Simulation summary

Calculations on gaseous Ti(NCO)(OMe)3⁺ (doublet, cation of: (isocyanato)trimethoxotitanium) with ωB97X-D3(BJ) yield a ∠(O–Ti–O)_max of 115 degrees. With ωB97X-D3(BJ), we obtain for gaseous TiCl(OMe)3⁻ (doublet, anion of: chlorotrimethoxotitanium) a ∠(O–Ti–O)_max of 120 degrees. With ωB97X-D3(BJ), we obtain for gaseous Ti(NCO)(OMe)3⁻ (doublet, anion of: (isocyanato)trimethoxotitanium) a ∠(O–Ti–O)_max of 120 degrees.